Simulation summary

bare W(110) vs. amorphous Si3N4 (4.3 nm⁻² NH2, 4.3 nm⁻² NH), initial uptake of WCl5 after the inhibitor acetylacetone (enol) (100 Pa; a layer with a one-molecule gap in each cell wherever it stays), precursor at 10 Pa; transition-state theory on optB88-vdW//r2SCAN+rVV10 (no better than guessing on published processes) (remark: r2SCAN+rVV10 missed its lab check on sticking probabilities; first steps on ideal surfaces, not a film's selectivity; one patch of a glass that a learned potential made; the slab has a lower form; this approach missed its lab check on selectivity; uptake on W(110) may be too high); log10 of the uptake selectivity for W(110) over Si3N4 (ratio of rates) at 400 °C 7.2; log10 of the uptake selectivity for W(110) over Si3N4 (ratio of rates) at 550 °C 6.9